{"compound": "CdI2-type titanium ditelluride", "method": "r²SCAN+rVV10", "density [g/cm³]": 6.14, "energy above competing phases [meV/atom]": -35, "cohesive energy [eV/atom]": 4.14, "states at Fermi level [per eV per atom]": 0.42, "measured": "density = 6.28 g/cm³, cohesive energy = 3.84 eV per atom (heats of formation)"}